Calculations on an In atom (bonded to 5 O at 2.07 to 2.27 Å) in In-Ga-Zn oxide (amorphous, 10:1:1 metal atomic ratio) (defect-free, melt-quenched sample 7) with LAK on r2SCAN geometries (remark: such values missed their lab check, which had only other elements; a learned potential made the glass) yield a ¹¹⁵In NQCC (C_Q) of 158 MHz. With LAK on r2SCAN geometries, we obtain for an In atom (bonded to 5 O at 2.06 to 2.26 Å) in amorphous In2O3 (a-In2O3) (defect-free, melt-quenched sample 6) (remark: such values missed their lab check, which had only other elements; a learned potential made the glass) a ¹¹⁵In NQCC (C_Q) of 90 MHz. Calculations on an In atom (bonded to 5 O; 3.66 Å from the defect) at an O vacancy (charge 0; the missing O was bonded to 3 In and 1 Zn; nearest metals In at 1.6 Å, In at 2.1 Å, In at 2.4 Å, Zn at 2.7 Å and In at 3.7 Å) in amorphous In-Zn oxide (In:Zn = 2:1) with r2SCAN meta-GGA (remark: such values missed their lab check, which had only other elements; a learned potential made the glass; it may ionize in a larger cell) yield a ¹¹⁵In NQCC (C_Q) of 198 MHz and an electric-field-gradient (EFG) asymmetry η of 0.50. Calculations on an In atom (bonded to 5 O; 3.03 Å from the defect) at interstitial H (charge -1; as a hydroxyl; nearest metals In at 2.5 Å, In at 2.6 Å, Ga at 2.6 Å, In at 2.6 Å and In at 2.8 Å) in In-Ga-Zn oxide (amorphous, 3:2:1 metal atomic ratio) with LAK on r2SCAN geometries (remark: such values missed their lab check, which had only other elements; a learned potential made the glass; it may ionize in a larger cell; metals trap two of the electrons, and in HSE06 such forms are almost never as stable as charge +1) yield a ¹¹⁵In NQCC (C_Q) of -96 MHz.